With HISS, we obtain for the (100) surface of EuHBr [P4/nmm] (4.1 Å film) a net moment of 2.33 μB/atom.
With DFT-PBEsol, we obtain for Al<sub>As</sub> (site 1 of 3) in Sr<sub>2</sub>AuCu<sub>3</sub>As<sub>4</sub> [#115] (1 in 16) a density of states within about 0.4 eV of the Fermi level of 0.322 states/eV per atom.
With DFT-HSE06, we obtain for the (100) face of TlGaSe<sub>2</sub> [#140] (8.0 Å film) an ionization energy of 6.37 eV.
With HISS, we obtain for the (110) face of Co<sub>2</sub>Pt [#139] (5.6 Å film) a work function of 4.73 eV.
Calculations on the (010) face of Pd<sub>3</sub>Te<sub>2</sub> [#72] (10.9 Å film) with DFT-HSE06 (remark: doubtful: it includes the strain energy of another functional's geometry) yield a surface energy of 0.37 J/m2.
Calculations on U<sub>2</sub>AsN<sub>2</sub> [#164] with DFT-r2SCAN yield a volume of 17.4 Å³/atom.
Calculations on the (010) surface of Cd4S3Se [Pmn21] (14.4 Å film) with HISS yield a theoretical smallest direct gap of 2.541 eV.
With PBEsol+DMFT, we obtain for a (100) film of CaCo<sub>2</sub>P<sub>2</sub> (about 8 Å thick (on the ordered crystal's own axes), with Mg for the outermost Ca) a theoretical band gap of 0.00 eV.
Calculations on Mn<sub>2</sub>Fe<sub>5</sub>Co [#139] with DFT (LDA) yield a density of states within about 0.4 eV of the Fermi level of 1.388 states/eV per atom, a spin polarisation near the Fermi level of 23.57 % and a largest spin moment on one atom of 1.976 μB.
With DFT-PBEsol, we obtain for neutral V<sub>Zn</sub> (site 1 of 2) in CdZnS<sub>2</sub> [#25] (24-atom cell) (remark: doubtful) a net spin moment of the cell of 0.456 μB and a largest spin moment on one atom of 0.092 μB.
With DFT-PBEsol, we obtain for a (100) film of Ir<sub>3</sub>Co (about 8 Å thick, with Fe for the outermost Co) a density of states within about 0.2 eV of the Fermi level of 1.320 states/eV per atom and a largest spin moment on one atom of 2.885 μB.
With r²SCAN+SOC, we obtain for Ta<sub>2</sub>WN<sub>3</sub> [#187] a density of states within about 0.2 eV of the Fermi level of 0.334 states/eV per atom.